HSE06 ΔSCF on r2SCAN+rVV10 geometries predicts that a surface Zn atom (bonded to 3 O; 1.4 Å below the adsorbate-free surface's top heavy atom) beside reacted SiH3(NiPr2) (split into C6H16NSi (on O) and H (on Zn)) on hydroxylated wurtzite ZnO(0001) (5.6 bridging OH/nm²) (adsorbed at a surface density of 0.92 × 10¹⁴ per cm²) (remark: its lab check passed, but had no case like this; the slab has an unscreened polarization field; the slab's own field lowers the top's lines by roughly 0.2 eV against the substrate's; its calibration, in a metal, may not carry over; other products may be lower) has a Zn 2p3/2 binding energy (referenced to the vacuum level of the adsorbate-free surface, calibrated to one measured line) of 1025.02 eV.